hcp Al [P63/mmc], -1.6% uniaxial strain along [0001]
functional: DFT (PBEsol)
remark: doubtful
strain energy E_s: 1.876 meV per atom

AlB7N8 [P3m1], biaxially strained by -1% in the (0001) plane
functional: DFT (r2SCAN)
strain energy E_s: 3.926 meV per atom
⟨σ_∥⟩ (tension positive): -9.788 GPa

ScGaAl2N4 [P-42m], uniaxial strain ∥ [001]: -4.5%
functional: MACE-MPA-0 (machine-learned potential)
strain energy E_s: 10.32 meV per atom
axial stress under uniaxial loading (tensile positive): -5.458 GPa

CdSn2I6 [C2/m], +1% uniaxial strain along [100]
functional: r²SCAN+rVV10
strain energy E_s: 0.145 meV per atom
axial stress under uniaxial loading (tensile positive): 0.126 GPa

Ti2W [I4/mmm], biaxially strained by +3% in the (001) plane
functional: EAM (force field)
strain energy E_s: 15.50 meV per atom
⟨σ_∥⟩ (tension positive): 5.133 GPa

orthorhombic perovskite barium titanium oxide, sheared by +0.75% between the [001] and [010] axes
functional: DFT (PBEsol)
strain energy E_s: 0.039 meV per atom
shearing stress: 0.178 GPa

Al2AsSb [P3m1], -0.5% biaxial strain in the (0001) plane
functional: DFT (r2SCAN)
strain energy E_s: 0.591 meV per atom
⟨σ_∥⟩ (tension positive): -0.735 GPa

L12 Fe3Ga [Pm-3m], sheared by +1.5% between the [001] and [110] axes
functional: PET-OMat-S (machine-learned potential)
strain energy E_s: 0.938 meV per atom
shearing stress: 1.641 GPa

GaAl2As3 [P3m1], +2.4% biaxial strain in the (11-20) plane
functional: GFN1-xTB (tight binding)
strain energy E_s: 9.254 meV per atom
⟨σ_∥⟩ (tension positive): 2.683 GPa

mercuric telluride (HgTe) [F-43m], uniaxial strain ∥ [111]: +1%
functional: hybrid DFT (HSE06)
strain energy E_s: 0.086 meV per atom
axial stress under uniaxial loading (tensile positive): 0.555 GPa

Al3P2Sb [P3m1], uniaxial strain ∥ [11-20]: -2.4%
functional: DFT (r2SCAN)
strain energy E_s: 5.065 meV per atom
axial stress under uniaxial loading (tensile positive): -2.931 GPa

silver indium ditelluride (AgInTe2) [I-42m], biaxially strained by -0.5% in the (110) plane
functional: DFT (r2SCAN)
strain energy E_s: 0.266 meV per atom
⟨σ_∥⟩ (tension positive): -0.244 GPa

In3Ga4P6As [R3m], biaxially strained by +3% in the (0001) plane
functional: DFT (PBEsol)
strain energy E_s: 18.66 meV per atom
⟨σ_∥⟩ (tension positive): 4.183 GPa

HgCd3O4 [Pmmm], uniaxial strain ∥ [010]: +1.5%
functional: optB88-vdW
strain energy E_s: 0.810 meV per atom
axial stress under uniaxial loading (tensile positive): 1.370 GPa

AgHg2InS4 [I-42m], +1% uniaxial strain along [001]
functional: DFT (PBEsol)
strain energy E_s: 0.194 meV per atom
axial stress under uniaxial loading (tensile positive): 0.255 GPa

CsPbTlCl6 [P312], +2% biaxial strain in the (11-20) plane, other dimensions held
functional: DFT-LDA
remark: doubtful: it relaxed to a cell whose proportions differ from the given one's by over 8%
strain energy E_s: 2.295 meV per atom
⟨σ_∥⟩ (tension positive): 0.533 GPa